First-principles data

| compound | space group | case | lab value | theory | remark | result |
|---|---|---|---|---|---|---|
| (20-1) La3Rh7As4 surface | C2/m, No. 12 | - | - | r2SCAN meta-GGA | - | surface energy per unit area 1.1 J/m² |
| (100) monoclinic BaBiO3 surface | C2/m, No. 12 | - | - | r2SCAN meta-GGA | - | surface energy per unit area 0.5 J/m² |
| AgIn16Nb15O48 | P1 | - | - | r2SCAN+rVV10 | - | bulk modulus B_0 48 GPa |
| (001) orthorhombic Sr2SiO4 surface | - | - | - | r2SCAN meta-GGA | - | ionization energy 4.5 eV |
| Li4Ni3Ti3Sb2O16 | Cm, No. 8 | - | - | r2SCAN+U | - | bulk modulus B_0 147 GPa |
| BaSnAs2 | I4/mcm, No. 140 | - | - | r2SCAN+rVV10 | - | bulk modulus B_0 45 GPa |
| Y3Tl5 | Cmcm, No. 63 | - | - | r2SCAN meta-GGA | - | net magnetization 0.0 μ_B/atom |
| Ce2Ni2Rh4B | I4/mmm, No. 139 | - | - | r2SCAN meta-GGA | - | formation energy -0.7 eV atom⁻¹ |
| Nb3N2 | Immm, No. 71 | neutral vacant N site, N-rich regime | - | r2SCAN meta-GGA | - | E_f 2.0 eV |
| Ca2ZnAsN | P21/m | Na on Ca's site | - | a hydrogen-like model (on r2SCAN's band mass) | a hydrogen-like estimate | acceptor ionization energy 0.01 eV; deepest defect transition level, from the nearer of the VBM and CBM 0.01 eV |
| CeIrGa | Pnma, No. 62 | - | - | r2SCAN meta-GGA | - | formation energy -0.9 eV atom⁻¹ |
| Sr2TcO4 | I4/mmm | - | - | r2SCAN meta-GGA | - | theoretical VBM–CBM gap 1.5 eV |
| Ba2Ge2Se5 | Pnma, No. 62 | - | Ba2Ge2Se5 (orthorhombic): density 5.113 g/cm³ (calculated from X-ray cell) | r2SCAN meta-GGA | - | crystal density 4.96 g/cc; E_hull (compound itself excluded from the hull) -7 meV/atom; cohesive energy E_c 4.03 eV atom⁻¹ |
| Ti2Al4C5 | R-3m, No. 166 | rich: C | - | r2SCAN meta-GGA | - | γ (most stable face and termination, C-rich limit) 1.12 J/m²; work function of the most stable termination of the lowest-energy surface in the C-rich limit 3.88 eV |
| (112) W2B surface | I4/mcm, No. 140 | - | - | DFT (PBEsol) | - | surface energy per unit area 3.7 J/m² |
| bismuthinite (Bi2S3) | Pnma, No. 62 | - | - | an optimally tuned hybrid (PBE-based, with a spin-orbit correction) | - | theoretical smallest vertical gap minus fundamental gap at the optimally tuned hybrid level 0.04 eV |